First-principles data

We ran ωB97X-D3(BJ) on gaseous SnH3(SMe) (name: trihydrido(methanethiolato)tin) and found that its ZPVE is 1.633 eV.
When Ge on Mo's site in α-MoSi2 [I4/mmm] is calculated with GGA-PBEsol (remark: not checked against measurements), the trace of the relaxation volume tensor is 8.1 Å^3, the biaxial strain coefficient of the formation energy, (001) plane, tensile strain positive is -230 meV/% and the dE_f/dε (uniaxial stress ∥ [100], tensile ε > 0) is -85 meV/%.